Computed values

[HSE] tetragonal Ti-Ga compound Ti2Ga3 [P4/m, No. 83], r2SCAN-relaxed structure: G/A (ballistic) across (001) = 0.383 ×10¹⁵ S/m², G/A (ballistic) across (100) = 0.509 ×10¹⁵ S/m², G/A (ballistic) across (110) = 0.510 ×10¹⁵ S/m², G/A (ballistic) across (101) = 0.450 ×10¹⁵ S/m², G/A (ballistic) across (111) = 0.467 ×10¹⁵ S/m²
[ωB97M-V//ωB97X-D3(BJ)] gaseous Ru(CO)3(NH3), name: amminetricarbonylruthenium (remark: not checked against measurements): IE_v = 7.34 eV, adiabatic IE = 6.46 eV, vertical electron affinity = 0.25 eV, EA_adiab = 0.52 eV, negative-ion vertical detachment energy = 1.13 eV
[r²SCAN] a-InGaZnO4 obtained at a quenching rate of 270 K ps⁻¹, In atom (bonded to 6 O; 3.73 Å from the defect) at interstitial H (charge +1; as a hydroxyl; nearest metals Ga at 2.3 Å, Ga at 2.5 Å, In at 3.2 Å, Ga at 3.4 Å and In at 3.5 Å) (remark: not checked against measurements; a learned potential made the glass; includes a lasting rearrangement of the glass; without the cell's charged background, about 0.2 eV higher per unit of positive charge; with the core hole its sign may differ): initial-state In 1s core-level shift (CLS) from the mean In binding energy in the defect-free film = -0.17 eV, initial-state chemical shift of the In 1s XPS binding energy from the same atom's defect-free value = -0.09 eV
[ωB97M-V//r2SCAN+rVV10] Si(100)-(2×1) slab fully H-capped at the dimers, one H per dimer atom, etch step H2O2(g) → H2O (near the surface, with no covalent bond to it) + O (on the site's own Si and its neighbour Si), with the surface's Si-Si parted (the first reaction of H2O2 near the Si-H end group's bond of (*Si)2(*SiH)SiH), 1.18 nm² slab cell (remark: r2SCAN+rVV10 missed its lab check on barriers; another bond may react more easily): energy barrier from the adsorbed state = 1.47 eV, transition-state energy relative to the separated reactants = 1.17 eV, E_b,rev = 6.67 eV, overall activation barrier (maximum energy increase from any state to a subsequent one) = 1.47 eV
[r2SCAN ΔSCF on r2SCAN+rVV10 geometries] hydroxylated α-cristobalite SiO2(101) (single silanols, 4.9 OH/nm²), O atom (in Cl3H2HfO2Y; bonded to Hf and Y) of the adsorbed product of the step Y-O-H* + HfCl4 → Y-O-HfCl3* + HCl (earlier: YCp3 binds at O-H and loses Cp as CpH, then H2O replaces the grafted group's Cp with OH, releasing CpH (twice)), surface coverage 0.61 nm⁻² (remark: its lab check passed, but had no case like this; one OH had gained or lost an atom beforehand, which the equation doesn't show; the product may have lower forms): O 1s binding energy (referenced to the vacuum level of the adsorbate-free surface, calibrated to one measured line) = 536.17 eV, O 1s core-level shift with respect to the substrate line = -1.80 eV, O 1s XPS shift due to initial-state effects, measured from the substrate's own peak = -0.71 eV, final-state (screening) contribution to the O 1s binding energy shift from the substrate line = -1.09 eV
[r2SCAN+rVV10//rev-vdW-DF2] Si-terminated IrSi(011) surface with adsorbed I atoms (lattice axes b < a < c), slab cell with a surface area of 1.57 nm² (remark: not checked against measurements): E_f per adsorbate at 10.2 nm⁻² (average, referenced to I2(g)) = -1.10 eV
[LDA] 4-layer stack of InSe in AbbA CaaC AbbA BccB stacking, anion positions in capital letters, lowest atomic plane first (remark: not checked against measurements): lattice constant (fixed at the monolayer value) = 3.951 angstrom, ΔV (top vacuum − bottom vacuum) = -10.6 mV, out-of-plane dipole moment per unit area P_2D (positive upward) = -0.094 pC/m
[HSE] oxygen vacancy in amorphous gallium–zinc oxide (Ga:Zn atomic ratio 1:1), sample-averaged, E_F = CBM, ½O2 reference (remark: a learned potential made the glass; not checked against measurements): defect formation energy at the lowest-energy site, q = +2 = 3.08 eV, defect formation energy at the lowest-energy site, q = 0 = 2.91 eV
[PBE0-D3(BJ)//ωB97X-D3(BJ)] gas-phase dissociative electron attachment e⁻ + CrO2HEt → Cr(O)HEt + O⁻ (remark: not checked against measurements; the double hybrid and the other functionals disagree): thermochemical threshold at 0 K = 3.48 eV
[GGA-PBEsol] C atom occupying a grain-boundary interstice in hcp Ru, asymmetric 86° boundary, (8 -9 1 5)/(4 -3 -1 -15), 84 sites prescreened with a machine-learned potential, this one at rank 53 from the most stable, 0.97 solute atoms per square nanometre (remark: not checked against measurements): segregation energy, E_seg = E(segregated) − E(most stable site in bulk Ru) = -0.35 eV
[LAK + Boltzmann transport with a constant mean free path] trigonal La2PI2 [P-3m1, No. 164], r2SCAN-relaxed structure (remark: the same calculation in r2SCAN missed its lab check; without dispersion, so weakly bound layers or chains may lie too far apart; so anisotropic that a polycrystal's value can lie far from the mean; numerically unsure, as it hardly conducts in one direction): n_H(295 K) from the magnitude of the mean Hall coefficient = 0.899 ×10²² cm⁻³
[ωB97M-V//ωB97X-D3(BJ)] gaseous AlEt2, name: diethylaluminium (remark: not checked against measurements): IE_v = 6.70 eV, vertical electron affinity = 0.73 eV, EA_adiab = 1.03 eV, negative-ion vertical detachment energy = 1.23 eV
[rev-vdW-DF2] reaction NHNH* → 2 NH* on N-terminated ε-TaN(10-11): TS bond distance of the cleaving N–N bond = 2.00 angstrom, imaginary frequency of the transition state (magnitude, rigid slab) = 441 cm^-1, net QTAIM charge on the adsorbate in the transition state = -1.41 e, change in forward activation energy on including zero-point energy = -0.12 eV
[r2SCAN-D4//ωB97X-D3(BJ)] reaction NbF5(PH3)(g) → NbF5(g) + PH3(g) (remark: not checked against measurements): bond cleavage energy at 0 K = 0.47 eV
[PBEsol + Landauer transport] phosphorus replacing nickel at a Σ5 (210)[001] symmetrical tilt boundary in CsCl-structured NiAl, segregant areal density 1.36 nm^-2 (remark: the same calculation in r2SCAN missed its lab check on pure metals' clean boundaries; may not be converged): excess specific resistance relative to the clean boundary = 0.197 fΩ m², resistance–area product (RA) = 0.980 fΩ m², mean electron reflectance = 50.1 %, Landauer conductance divided by cross-sectional area = 0.5107 ×10¹⁵ S/m²
[PBE0-D3(BJ)//ωB97X-D3(BJ)] gaseous MoCl2(NCMe)2, name: bis(acetonitrile)dichloromolybdenum (remark: not checked against measurements): IE_v = 6.64 eV, adiabatic IE = 6.14 eV